[HSE] As_Ga near the Al2O3/cation-terminated In0.5Ga0.5As(001) interface, interface 1, upper (001) surface of In0.5Ga0.5As, cation-terminated, adjoining Al2O3: site 0.6 Å within In0.5Ga0.5As, bonded to 2 As + 2 O (remark: one site in one model; not converged with the cell's size; this method missed its lab check): defect transition level (+2/0) above EV of In0.5Ga0.5As = 0.39 eV, depth of the (+2/0) level below the In0.5Ga0.5As conduction band minimum = 0.13 eV, Et − Ev (+2/0), a-Al2O3 = 2.75 eV, separation between the amorphous Al2O3 conduction-band edge and the +2/0 trap level, EC − Et = 2.68 eV
[r2SCAN on r2SCAN+rVV10 geometries] bare (010) β-Ga2O3, C atom (bonded to O and 2 C, and to O of the surface) of intact adsorbed acetylacetone (enol), adsorbate coverage of 0.73 per nm² (remark: the surface is metastable, as it has a lower form; at best metastable, as a reacted form is lower; a bond of the surface opens): ground-state QTAIM charge of C = 1.12 e, Q_Bader of C (final state, incl. core-hole charge) = 0.00 e, Bader electron gain ΔN of the adsorbate in response to core ionization (overestimates the transferred charge) = 0.67
[r2SCAN on r2SCAN+rVV10 geometries] free-standing (100) slab of polar orthorhombic (Pca21) ZrO2 with 6 cation layers, polar axis c, 1×2 cell, bare, doped with 1 Y for Zr and 1 interstitial H per 51 Å² cell, dopants in the middle layers (remark: not checked against measurements; the doped film is only metastable): doping energy with bixbyite Y2O3 and H2O as reservoirs and monoclinic ZrO2 as product phase = 0.286 eV per Y, size of the change in the vacuum-level discontinuity caused by doping = 0.35 eV
[HSE06 ΔSCF on r2SCAN+rVV10 geometries] GaN(10-10) (clean surface), surface Ga atom (bonded to 3 N, and to Cl of the adsorbate; 0.1 Å below the adsorbate-free surface's top heavy atom; Ga-N 1.89 to 1.99 Å, Ga-adsorbate Cl 2.25 Å; one of 2 alike) beside intact adsorbed TaCl5, adsorbate coverage of 1.01 per nm² (remark: its lab check passed, but had no case like this; partly dissociated, with a bond stretched by over 18%; its calibration, in a metal, may not carry over): Ga 2p3/2 core ionization energy (relative to the vacuum level of the surface with no adsorbate, calibrated using one experimental peak) = 1122.51 eV
[GGA-PBEsol] interfacial P at coincident Ir(111)/TiN(001), one solute atom per 1.02 nm², with TiN strained 3.6% and 0.3% to fit a 16:11 surface-cell match at 4.3° rotation (remark: not checked against measurements; an idealized interface, with no sites tried inside the TiN): minimum segregation energy over all sites, relative to a substitutional site in bulk Ir (negative if bound) = -1.38 eV
[rev-vdW-DF2] a bilayer of GaSe-type Ga2SSe (Se-Ga-Ga-S from the bottom) on SnS2 midway between AbC AbbA and AbC BccB stacking, sites lettered from the bottom, anions in capitals, strained to a common lattice (remark: not checked against measurements; sensitive to the choice of valence shells): energy relative to AbC AbbA stacking = 17.18 meV per unit cell, vertical separation between the closest atomic planes of neighboring layers = 3.212 Å
[ωB97M-V/C-PCM//B3LYP-D4] Si-Si bond oxidation of SiH3-SiH3 (silicon cluster model) by HO2⁻ in aqueous solution, multistep oxidation, 1 extra explicit water, 1 M etchant (remark: this method missed its lab check; in ωB97M-V/SMD it lies below a neighboring minimum, so is no barrier from that side; with so few waters the separated reactants lie too high, so the etchant seems too reactive): free energy of the Si–O bond-forming transition state TS1 relative to the isolated reactants at 25 °C = 16.1 kJ/mol
[RPBE] S diffusion along the coincidence interface of Rh(111) with bcc Ta(110), matched at 6:5 surface cells, rotated by 19.5°, Ta strained by -0.4% and -2.4% (remark: the same calculation in r2SCAN missed its lab check; an idealized interface; may depend on the cell's width; metastable, as the host can rebuild around the defect): ΔE(S_Rh–V_Rh) vs. the lowest-energy S configuration there = 0.77 eV